formula & functional & remark & reaction energy (each species adsorbed separately) [eV] \\
\hline
the reaction Al(N(CH3)2)3Cl* → Al(N(CH3)2)3* + Cl* on Al/Ir-terminated IrAl(110) & optB88-vdW//rev-vdW-DF2 & this method puts whole depositions too far uphill & -0.10 \\
the reaction SiBr(CH3)3* → SiBr(CH3)2* + CH3* on Mo(110) & rev-vdW-DF2 & not checked against measurements & 0.76 \\
reaction CHNH2* → CNH2* + H* on Si-terminated ZrSi2(021) (axes c < a < b) & optB88-vdW//rev-vdW-DF2 & not checked against measurements & 0.27 \\
CH3NHC(ads) → CH3NC(ads) + H(ads) on the Ir(111) surface & r2SCAN+rVV10//rev-vdW-DF2 & not checked against measurements & 0.37 \\